Ti segregant at the Ta-terminated Mo(110)/WC-type TaN(0001) coincidence interface, most stable site, one solute atom per 1.05 nm², matched at 15:14 surface cells, rotated by 0.4°, TaN strained by 1.4% and -0.7% | DFT (r2SCAN) (remark: an idealized interface, with no sites tried inside the TaN) | distance between the titanium solute and its closest molybdenum neighbor: 2.67 angstrom | Bader partial charge of the Ti impurity atom: 1.21 e | on-site moment of the Ti solute by Hirshfeld population analysis: 0.00 Bohr magnetons | Voronoi volume of the Ti solute: 15.8 Å3
Ti at the Σ5 (001) twist grain boundary in bcc Mo, most stable site, one solute atom per 0.99 nm² | DFT (r2SCAN) | distance between the titanium solute and its closest molybdenum neighbor: 2.69 angstrom | Bader partial charge of the Ti impurity atom: 1.23 e | Voronoi volume of the Ti solute: 17.6 Å3